We ran r2SCAN on the barium iron iridium oxide Ba2FeIr3O12 (space group R-3m) and found that its bulk resistivity times mean free path along the axis where the product is largest is 71.6 ×10⁻¹⁶ Ω m² and its current spin polarisation P is -88 %.
When (O2)BiF6 (space group P-1) is calculated with r2SCAN+rVV10, the hole effective mass mh* at 6° from [010] is 39 m0.
When the Sr-Pd-Ga compound Sr2PdGa7 (space group P-4m2) is calculated with r2SCAN, the Vzz(Sr) is -2.07 ×10²¹ V/m², the η of the EFG at Sr is 0.32, the Sr quadrupolar coupling constant CQ (absolute value) is 15.3 MHz, the highest nuclear quadrupole resonance frequency of strontium is 2.53 MHz, the Vzz(Pd) is -1.46 ×10²¹ V/m² and the η of the EFG at Pd is 0.00.
When FeAs2O6 (space group C2/m) is calculated with r2SCAN+U, the Vzz(Fe) is 20.3 ×10²¹ V/m², the η of the EFG at Fe is 0.03, the Vzz(As) is 2.06 ×10²¹ V/m², the η of the EFG at As is 0.31, the As quadrupolar coupling constant CQ (absolute value) is 15.5 MHz and the highest nuclear quadrupole resonance frequency of arsenic is 7.87 MHz.
When Cs8AuI3Br4 (space group R-3m) is calculated with r2SCAN+rVV10, the Vzz(I) is -1.19 ×10²¹ V/m², the η of the EFG at I is 0.92, the I quadrupolar coupling constant CQ (absolute value) is 19.8 MHz and the highest nuclear quadrupole resonance frequency of iodine is 5.29 MHz.
We ran r2SCAN on CeZnSiH (space group P3m1) and found that its ΔEf is -0.65 eV atom⁻¹.
We ran r2SCAN on LiAcPH (space group P4/nmm) and found that its convex hull distance ΔE_hull is 0.0 meV/atom, its E_coh per atom is 3.82 eV atom⁻¹, its theoretical density is 5.96 g cm⁻³ and its DFT+SOC formation energy is -1.112 eV atom⁻¹.
We ran r2SCAN on the Ni-Pt-Ga compound NiPtGa (space group P63/mmc) and found that its ε″ (interband, 3 eV) is 9.0 and its ε″ (interband, 5 eV) is 7.5.
When CaW2Si2C (space group P4/mmm) is calculated with r2SCAN, the L* (CIELAB colour) is 78, the CIE a* is -4, the CIELAB b* is 6 and the CIELAB chroma is 7.
When FeIr2Pd (space group R-3m) is calculated with r2SCAN, the absolute value of the spin moment μS at the Fe site (SOC included) is 3.02 Bohr magnetons and the net μ_spin (SOC) is 3.11 μB per formula unit.
When CaLaTiO4 (space group Aem2) is calculated with r2SCAN+U shifted to the HSE06 gap, the long-wavelength index of refraction is 2.22, the high-frequency dielectric constant ε∞ is 4.92, the refractive index at 589 nm is 2.92, the optical birefringence (λ → ∞) is 0.189, the double refraction for 589 nm light is 1.097 and the photon energy hν at the 1 per micron onset of direct absorption is 2.00 eV.
We ran r2SCAN on the La-Au compound La5Au (space group P4/mmm) and found that its stiffness matrix element C11 is 63.0 GPa, its stiffness matrix element C12 is 13.7 GPa, its stiffness matrix element C13 is 24.5 GPa, its stiffness matrix element C33 is 48.7 GPa, its stiffness matrix element C44 is 26.0 GPa and its stiffness matrix element C66 is 7.7 GPa.